Computed values

Within DFT-r2SCAN, PbGe4O9 (C2, #5) is found to have a modulus of rigidity of 51 GPa and a Young's modulus of elasticity of 133 GPa.

Fe8Co2Si (R-3m, #166) was studied in DFT-r2SCAN, where its modulus of rigidity equals 87 GPa and its Young's modulus of elasticity equals 224 GPa.

CaBi2O4 (C2/m, #12) was studied in DFT-r2SCAN, where its modulus of rigidity equals 29 GPa and its Young's modulus of elasticity equals 72 GPa.

Within DFT-r2SCAN, Au2RhIn (P4/mmm, #123) is found to have a modulus of rigidity of 54 GPa and a Young's modulus of elasticity of 146 GPa.

Within r2SCAN+rVV10, LiBiS2 (I41/amd) is found to have a modulus of rigidity of 37 GPa and a Young's modulus of elasticity of 91 GPa.

Within DFT-r2SCAN, Ta2W3 (I4/mmm) is found to have a modulus of rigidity of 112 GPa and a Young's modulus of elasticity of 296 GPa. When Ta0.4W0.6 (alloy, Im-3m) is measured, the Young's modulus is 290 GPa (polycrystal, powder metallurgy, read from smoothed curve).

Within DFT-r2SCAN, NbZn5 (Cmmm, #65) is found to have a modulus of rigidity of 65 GPa and a Young's modulus of elasticity of 164 GPa.

Lu16Cu15CoO48 (P-1, #2) was studied in r2SCAN+U, where its modulus of rigidity equals 71 GPa and its Young's modulus of elasticity equals 184 GPa.

Na3AgIn2 (Fd-3m, #227) was studied in DFT-r2SCAN, where its modulus of rigidity equals 13 GPa and its Young's modulus of elasticity equals 33 GPa.

Within DFT-r2SCAN, Ca2RhZn (P21/m, #11) is found to have a modulus of rigidity of 23 GPa and a Young's modulus of elasticity of 59 GPa.

Sr2BeO3 (C2/c, #15) was studied in DFT-r2SCAN, where its modulus of rigidity equals 45 GPa and its Young's modulus of elasticity equals 114 GPa.

Within DFT-r2SCAN, Mg6Cu16Si7-type Zr6Ni16Ge7 is found to have a modulus of rigidity of 91 GPa and a Young's modulus of elasticity of 236 GPa.

Within DFT-r2SCAN, ScMnRh2 (P4/mmm, #123) is found to have a modulus of rigidity of 75 GPa and a Young's modulus of elasticity of 194 GPa.

Within r2SCAN+rVV10, AgC2S2O6F6 (P-1) is found to have a modulus of rigidity of 7 GPa and a Young's modulus of elasticity of 19 GPa.

Within r2SCAN+rVV10, Sb3AsTe3 (R3m) is found to have a modulus of rigidity of 26 GPa and a Young's modulus of elasticity of 64 GPa.

Cd6SiTe8 (F-43m, #216) was studied in r2SCAN+rVV10, where its modulus of rigidity equals 13 GPa and its Young's modulus of elasticity equals 33 GPa.

SmZnPO (R-3m) was studied in DFT-r2SCAN, where its modulus of rigidity equals 60 GPa and its Young's modulus of elasticity equals 151 GPa.

LaAu2Al2 (P4/nmm) was studied in DFT-r2SCAN, where its modulus of rigidity equals 42 GPa and its Young's modulus of elasticity equals 111 GPa.

TiW2Re (F-43m) was studied in DFT-r2SCAN, where its modulus of rigidity equals 122 GPa and its Young's modulus of elasticity equals 320 GPa.

Sr2PbO4 (Pbam, #55) was studied in DFT-r2SCAN, where its modulus of rigidity equals 49 GPa and its Young's modulus of elasticity equals 128 GPa.

Within r2SCAN+rVV10, wurtzite-stannite Cu2CdSiS4 is found to have a modulus of rigidity of 30 GPa and a Young's modulus of elasticity of 81 GPa.

Cs3TiTe3 (C2/m) was studied in r2SCAN+rVV10, where its modulus of rigidity equals 5 GPa and its Young's modulus of elasticity equals 14 GPa.

Fe3GaSi2 (P6/mmm, #191) was studied in DFT-PBEsol, where its modulus of rigidity equals 103 GPa and its Young's modulus of elasticity equals 259 GPa.

Cu2PdGa (P4/mmm, #123) was studied in r2SCAN+rVV10, where its modulus of rigidity equals 44 GPa and its Young's modulus of elasticity equals 121 GPa.